Simulation summary

- the fourth intermediate in the aqueous cleavage of the Si-Si bond of Si(OH)F2-SiH3 (a cluster model of silicon) by HF2⁻, 3 further explicit waters, etchant at 1 mol/L, associative path; at this point: with the bond broken and a new group on the center: B3LYP-D4/C-PCM Si–Si distance to the leaving group 4.812 Å